crystal, symmetry, system, experimental value, method, remark, result
CsAuIBr₂, I4/mmm, -, -, "r²SCAN+rVV10, averaged at 300 K", -, direction-averaged hole mass 0.22 m₀
LiSn2P2, R-3m, -, -, PBEsol with the coupling to phonons, -, linear specific heat coefficient 5.59 mJ/(mol K²)
In₂S₃ (diindium trisulfide), Ia3̄, -, -, derived from perturbation theory for the dielectric response (r²SCAN), -, refractive index for light polarised along the slowest principal axis 2.68; mean Born effective charge Z* of indium 3.68 e
ThH₂Br₂, P6₃mc, -, -, HSE06, -, theoretical direct band gap 3.68 eV
Lu3H2O3I, R3m, -, -, HSE06, -, theoretical bandgap 1.97 eV
Ca3Sc2Ti3O12, Ia-3d, -, -, "a learned potential, on a structure that the potential relaxed and DFT didn't", -, "volume of the MLFF-optimized structure without DFT optimization 12.62 Å^3/atom; formation energy from a machine-learning potential on its own relaxed structure without DFT relaxation -3.568 eV/atom; MLIP energy above competing phases (MLIP-relaxed structure, no DFT relaxation) 11 meV atom⁻¹"
LaAgCdAs2, P3m1, start: r²SCAN, -, GW (G₀W₀@r²SCAN), -, theoretical bandgap 0.82 eV
cubic aluminium antimonide, -, -, electronic permittivity = 10.24 (300 K), r2SCAN, -, electronic part of the relative permittivity at the r²SCAN level 10.21
Nb₂NSe₂, R3̄m, -, -, r²SCAN+rVV10, -, signed distance to the hull of all other phases (positive above) 90 meV atom⁻¹; density of states at the Fermi level 0.43 per eV per atom
CaMnZnP₂, P2/m, -, -, HSE06, -, theoretical direct band gap 1.56 eV
NaCu₃S₂, Fd3̄m, -, -, r2SCAN, -, atomic volume 17.3 Å^3/atom
LiYCl₂, P6₃/mmc, -, -, HSE06, -, theoretical bandgap 0.51 eV
LaAgBi₂, P4/nmm, -, -, r²SCAN+rVV10, -, lowest Drude plasma frequency in any crystal direction 1.69 eV; largest principal plasma frequency 5.33 eV; root-mean-square Fermi speed ⟨v_F²⟩^(1/2) 7.48 10⁵ m/s; product of bulk resistivity and electron mean free path 23.4 10⁻¹⁶ Ω m²; ρλ figure of merit along the optimum axis 17.3 10⁻¹⁶ Ω m²; ρλ figure of merit along the least favorable axis 80.1 10⁻¹⁶ Ω m²
cubic barium metastannate, -, -, "highest zone-centre phonon = 723 cm⁻¹ (cubic perovskite, single crystal, LO3 mode, flux-grown, far-IR spectroscopy)", r2SCAN, without LO-TO splitting, maximum zone-center phonon frequency (no LO-TO splitting) 615 cm-1
KBi(SO4)2, P-3, -, -, r2SCAN, without LO-TO splitting, maximum zone-center phonon frequency (no LO-TO splitting) 1278 cm-1
K₂PtP₂, Cmcm, -, -, r²SCAN+rVV10, -, E_f -0.63 eV/atom